First-principles data

Compound & Symmetry & System & Method & Result \\
\hline
Sb2Te3 & - & two-dimensional (2D) nanosheet, uniaxially strained by -1.6% along a shortest lattice vector & HSE06@PBE & ionization energy 5.1 eV \\
GeBi2Sb2I2 & R-3m & - & LDA & CBM effective mass 0.11 m_e \\
Hf4AlC3 & P6_3/mmc, no. 194 & - & PBE & density 10.95 g/cm^3; mean NN distance 2.358 Å; lattice parameter a 3.298 Å; c-axis length 25.00 Å; Hf-site bond distance averaged over the first neighbor shell 2.308 Å \\
In4Sb3P & P-43m & -0.75% uniaxial strain along [110] & LDA & cell volume per atom 31 A^3/atom \\